Compound & System & Theory & Remark & Greatest recoil energy of any of the slab's Cl atoms [eV] \\
\hline
Cl-covered GaN(0001), θ = 0.75 per top Ga atom & one impact of a neutral 25 eV Ar atom, normal incidence, impact parameter 1.42 Å to Cl (1.8 Å above the top) and 0.16 Å to Ga (0.1 Å below the top), slab at 0 K & r2SCAN molecular dynamics & one trajectory, not a mean & 6.17 \\